{"compound": "Ge-doped (11-24)[1-100] symmetric tilt GB in hcp Ru", "system": "Ru substitutional site, 2.6 Å off the boundary plane, 1 solute/0.65 nm²", "method": "DFT-r2SCAN", "remark": "this method missed its lab check", "energy of the segregated solute minus that of the solute on a substitutional site in bulk Ru [eV]": 0.03}